Q: What does PBEsol ΔSCF on r2SCAN+rVV10 geometries give for a surface Zr atom (bonded to 6 O, and to N of the adsorbate; 1.1 Å below the adsorbate-free surface's top heavy atom) beside the adsorbed product of the step O-H* + Ta(NMe2)5 → O-Ta(NMe2)4* + HNMe2 on hydroxylated monoclinic ZrO2(001), with 7.5 bridging OH per nm² (coverage 0.93 per nm²) (remark: its lab check passed, but had no case like this; its calibration, in a metal, may not carry over; the product may have lower forms; less sure for a transition metal in a compound)?
A: The core-level Zr 3d5/2 binding energy (from the vacuum level of the adsorbate-free surface, calibrated to one measured line) is 186.23 eV.